First-principles data

CdSe(0001) contacted by Pt5Ga3
functional: r²SCAN
specific interfacial energy: 0.62 J m-2

Fm-3m Co2MnSi(111) on Cmcm YGe3(001)
functional: r2SCAN+rVV10
ideal work of separation: 3.94 J m-2
minimum interfacial distance: 2.37 Å
work function difference (film minus the substrate): -0.02 eV

InAs(001) contacted by VIr3
functional: r2SCAN with HSE06 band edges
remark: this method failed its lab check
electron Schottky barrier: -0.57 eV
hole Schottky barrier: 0.82 eV

3C-SiC(110) contacted by VSi2
functional: r2SCAN with HSE06 band edges
remark: this method failed its lab check
electron Schottky barrier: 0.61 eV
hole Schottky barrier: 1.61 eV